monoclinic InGaZnO₄ (P2/m), substitutional vanadium impurity at the gallium site, Ga/Zn row ordering, q = 0, S = 1, near-Cs symmetry / DD-PBE0 on HSE06 geometries / spin population summed over all Ga atoms 0.01 electrons / spin population summed over all In atoms 0.01 electrons / spin population summed over all O atoms 0.12 electrons / spin population summed over all V atoms 1.85 electrons / spin population summed over all Zn atoms 0.01 electrons
GaP, (S_P + v_Ga) complex, charge state 0, S = 1, approximately C_3v symmetry / DD-PBE0 on HSE06 geometries / spin population summed over all Ga atoms 0.19 electrons / spin population summed over all P atoms 1.80 electrons / spin population summed over all S atoms 0.01 electrons
monoclinic ZrO₂ (P2₁/c), Ga_Zr defect, charge state 0, total spin 1/2, approximate point group C1 / HSE06 (remark: a lower, rearranged state exists) / spin population summed over all Ga atoms -0.01 electrons / spin population summed over all O atoms 1.03 electrons / spin population summed over all Zr atoms -0.03 electrons
monoclinic Ga₂O₃, (Li_Ga + v_O) complex, spin-1/2 center with net charge +1 and roughly C1 symmetry, on the gallium site surrounded by 4 O at 1.84 Å on average and the oxygen site surrounded by 3 Ga at 1.91 Å on average / r²SCAN on HSE06 geometries / spin population summed over all Ga atoms -0.02 electrons / spin population summed over all Li atoms 0.00 electrons / spin population summed over all O atoms 1.03 electrons
GaN, (In_Ga + v_Ga) complex, 0 charge state, S = 3/2, symmetry close to Cs / PBEsol on HSE06 geometries / spin population summed over all Ga atoms 0.02 electrons / spin population summed over all In atoms 0.00 electrons / spin population summed over all N atoms 2.98 electrons